DFT results

GGA-PBEsol run on ordered HfGe₀.₅Si₀.₅O₄ (space group I4̄) finished: lowest ω_opt(Γ) (< 0 if imaginary) = 139.5 1/cm, relative permittivity εr (electronic contribution, averaged over directions) = 4.507, directionally averaged long-wavelength refractive index = 2.123, birefringence (ne − no) = -0.040
GGA-PBE run on RuCo₂Ag (space group P3m1) finished: c-axis Drude plasma frequency = 3.568 eV, directionally averaged resistivity–mean free path product = 8.255 10⁻¹⁶ Ω m², in-plane ρλ product = 6.577 10⁻¹⁶ Ω m², c-axis resistivity–mean free path product = 16.86 10⁻¹⁶ Ω m²
LDA run on IrMoO₅ (space group Amm2) finished: DOS within ~0.2 eV of EF = 0.260 states/eV per atom
GGA-PBE run on Mn3Fe3Sn2 (space group P4mm) finished: volume per atom = 14.4 Å³/atom
GGA-PBEsol run on GaAlPAs (space group Pmm2) finished: lowest ω_opt(Γ) (< 0 if imaginary) = 60.81 1/cm, relative permittivity εr (electronic contribution, averaged over directions) = 10.49, directionally averaged long-wavelength refractive index = 3.239
GGA-PBEsol run on ordered CsSn₀.₅Ge₀.₅Br₃ (space group P4/m), constrained to the Cs₂SnGeI₆ lattice finished: mean NN distance = 3.191 angstrom, mean distance between the bromine site and the 2 closest atoms = 2.993 angstrom
GGA-PBEsol run on ordered W₀.₂₅Mo₀.₇₅ (space group P2/m), (001) biaxial strain, ε = +3% finished: DOS within ~0.2 eV of EF = 0.586 states/eV per atom, E_strained − E_unstrained = 38.00 meV atom⁻¹, mean in-plane stress σ∥ (positive = tensile) = 12.94 GPa
rev-vdW-DF2 run on CdSn₃O₄ (space group P4mm) finished: volume per atom = 18.0 Å³/atom